Calculated properties

* PdSi$_2$Ti (space group #26): GGA-PBEsol density of states within about 0.2 eV of the Fermi level 0.428 states/eV per atom, shear modulus (Hill average) 50.60 GPa, Young's modulus (Hill average) 136.5 GPa
* Ni$_3$Sn (space group #59): LDA (remark: doubtful) density of states within about 0.2 eV of the Fermi level 0.611 states/eV per atom
* Cr(001) surface (space group #229), 5.6-Å-thick slab: rev-vdW-DF2 (remark: doubtful) density of states within about 0.2 eV of the Fermi level 1.497 states/eV per atom
* SiTi(100) surface (space group #65), 9.0-Å-thick slab: revPBE density of states within about 0.2 eV of the Fermi level 0.769 states/eV per atom
* CMo$_2$NTi$_2$(100) surface (space group #44), 4.2-Å-thick slab: GGA-PBE density of states within about 0.2 eV of the Fermi level 0.725 states/eV per atom
* B1 CTi(001) surface, 6.4-Å-thick slab: r²SCAN density of states within about 0.2 eV of the Fermi level 0.169 states/eV per atom
* epsilon-Cu$_3$Sn(100) surface (space group #59), 6.4-Å-thick slab: LDA density of states within about 0.2 eV of the Fermi level 0.368 states/eV per atom
* TiW$_2$(001) surface (space group #12), 9.0-Å-thick slab: LDA density of states within about 0.2 eV of the Fermi level 1.011 states/eV per atom